OH-terminated α-cristobalite SiO₂(101) with 4.9 OH nm⁻² as single silanols, reaction Zn-O-H* + SiH(NMe2)3 → Zn-O-SiH(NMe2)2* + HNMe2 (next cycle's ligand exchange; following O-H* + ZnMe2 → O-ZnMe* + CH4 and then O-ZnMe* + H2O → O-Zn(OH)* + CH4; the grafted Zn is bonded to one O and one OH of the surface), A_cell = 1.63 nm²
functional: RPBE//r2SCAN+rVV10
remark: r2SCAN+rVV10 missed its lab check on barriers; a higher saddle may lie on the way; the barrier may be largely the molecule's release from another site; the by-product is still bonded; the reference surface relaxed to a lower form
reverse barrier from the adsorbed products: 0.01 eV

intact Si–O bond near the interface of monoclinic-phase HfO₂(001) on amorphous SiO₂, 0.6 Å into the amorphous SiO2 from interface 1, total charge 0, reaction: Si-O + HF → Si-F + H-O
functional: r2SCAN meta-GGA
remark: one path at one site in one model; the bonds that change differ from those named; an end point may not be fully relaxed; the path dips below its end; not checked against measurements
ETS − EFS: 1.01 eV
reaction energy (negative = exothermic): 0.62 eV

H-covered GaN(0001)-2×2 with N adatoms, reaction SiH2Cl2(g) + H* → SiH2Cl* + HCl(g) (exchange with a surface group; the molecule's Cl atom bonds to the surface group's H atom, and the rest of the molecule stays on the surface) at a surface N adatom, 1.05 nm² cell
functional: RPBE//r2SCAN+rVV10
remark: not checked against measurements; a higher saddle may lie on the way; the saddle covers only a later part of the step; the saddle covers only part of the step; the saddle may be that of another motion
reverse barrier from the adsorbed products: 0.01 eV

bare InN(0001)-2×2 surface with In adatoms, reaction H2(g) → H* + H* (dissociative adsorption; H goes to the In adatom and H to the In rest atom) at an adatom and the nearest rest atom (bare In and bare In), in-plane supercell area 1.30 nm²
functional: r2SCAN+rVV10
remark: this method missed its lab check on barriers; its electronic state is in doubt; the path was followed in a higher electronic state
energy barrier of the reverse step: 1.17 eV

Si(100)-(2×1) fully covered by NH₂–Si–Si–H dimers, all oriented the same way within the row, etch step (*Si)2(*SiH)Si(NH2) + HBr(g) → (*Si)2(*SiH)SiBr + NH3(g) (HBr replacing NH2), A_cell = 1.18 nm²
functional: HSE06-D3(BJ)//r2SCAN+rVV10
remark: r2SCAN+rVV10 missed its lab check on barriers; a higher saddle may lie on the way; a lower path may exist; the saddle covers only a later part of the step; the saddle covers only part of the step
reverse barrier from the adsorbed products: 0.49 eV

SiO₂ on Si₀.₇₅Ge₀.₂₅(110) pseudomorphic to Si, Si dangling bond (backed by three Si, a centre of the Pb family) near the interface, 0.7 Å into the Si0.75Ge0.25 from interface 2, total charge 0, reaction: Si-H + H2O → Si-OH + H2
functional: r2SCAN+rVV10
remark: one path at one site in one model; the bonds that change differ from those named; the products have a lower arrangement; not checked against measurements
ETS − EFS: 0.95 eV

regular O atom near the interface of SiO2 on 4H-SiC(1-100), 2.0 Å into the amorphous SiO2 from interface 1, total charge +1, reaction: among the atoms of H in a bond of the channel, a step that breaks C-H and forms O-H
functional: HSE06 hybrid DFT
remark: one path at one site in one model; a more direct path may be much lower; the products have a lower arrangement; not checked against measurements
ETS − EFS: 1.49 eV

clean GaAs(001)-c(4×4)β, reaction NH3(g) → NH2* + H* (dissociative adsorption) at the two atoms of one dimer (bare As and bare As), the dimer is the middle one of its block, 1.28 nm² cell
functional: rev-vdW-DF2//r2SCAN+rVV10
remark: r2SCAN+rVV10 missed its lab check on barriers; other bonds change too
energy barrier of the reverse step: 0.44 eV

β-Si3N4(0001) with 6.0 NH2 and 6.0 NH per nm², etch step (*N)2Si(OH)2 + H2O(g) + NH3(g) → (*N)Si(OH)3 + *NH + NH3(g) (H2O breaking the Si-N back bond, with NH3 as the proton's relay; once the site has reacted with 1 H2O; the site also has a dative bond to *NH2), 1.50 nm² cell
functional: RPBE//r2SCAN+rVV10
remark: r2SCAN+rVV10 missed its lab check on barriers; a barrierless path may exist; a higher saddle may lie on the way; a lower path may exist; other bonds change too; the saddle covers only a later part of the step; the saddle covers only part of the step
reverse barrier from the adsorbed products: 4.11 eV

hydroxylated rutile SnO₂(110) with 4.7 terminal OH and 4.7 bridging OH per nm², reaction O-H* + SiMe3(NMe2) → O-SiMe3* + HNMe2 (first ligand exchange), in-plane supercell area 1.29 nm²
functional: r2SCAN+rVV10
remark: this method missed its lab check on barriers; a barrierless path may exist; a higher saddle may lie on the way; a lower path may exist; sensitive to the slab's thickness; the saddle covers only a later part of the step; the saddle covers only part of the step
reverse barrier from the adsorbed products: 0.80 eV

threefold-coordinated Ge with two Si and one Ge neighbours and an unpaired dangling bond, near SiO₂ on relaxed Si₀.₅Ge₀.₅(001), 0.5 Å into the Si0.5Ge0.5 from interface 2, total charge 0, reaction: Ge-H + H2O → Ge-OH + H2
functional: r2SCAN meta-GGA
remark: one path at one site in one model; the products have a lower arrangement; not checked against measurements
ETS − EFS: 1.07 eV
reaction energy (negative = exothermic): 1.12 eV